Calculated properties

When Si (#12) is calculated with DFT-r2SCAN, the distance to the next valence band is 0.32 eV. We ran DFT-r2SCAN on BaNb2O6 (Pbam) and found that its distance to the next valence band is 0.00 eV.